Computed values

Formula  Symmetry  Case  Functional  Remark  Total magnetic moment per atom [μ_B/atom]
Ni2Sn3 intermetallic  -  film with its surfaces parallel to the (0001) planes, thickness ≈ 11 Å, Co substituted for the outermost Ni  PBEsol  doubtful  0.1
melilite-type Ba2CuGe2O7(100) slab  -  8.5 Å slab  PBEsol+U  -  0.1
Ta2Fe3Co intermetallic  P63/mmc  (10-10) facet, 8.1 Å slab  HSE06  -  1.7
hafnium iron nickel silicide HfFeNiSi2  I-4m2  (100) facet, 7.4 Å slab  r2SCAN  -  0.5